{"compound": "VTaB3(001) surface", "space_group": "Cmcm, orthorhombic", "system": "thickness t = 4.6 Å", "method": "DFT-PBEsol", "density of states within about 0.2 eV of the Fermi level [states/eV per atom]": 0.494}
{"compound": "epsilon-Ti2N", "method": "N12", "density of states within about 0.2 eV of the Fermi level [states/eV per atom]": 0.502}
{"compound": "AlAg8(100) surface", "space_group": "I4/mmm, tetragonal", "system": "thickness t = 8.5 Å", "method": "DFT-PBEsol", "density of states within about 0.2 eV of the Fermi level [states/eV per atom]": 0.313}
{"compound": "NiIr3", "system": "(100)-oriented film, film thickness ~8 Å", "method": "DFT-PBEsol", "density of states within about 0.2 eV of the Fermi level [states/eV per atom]": 1.601}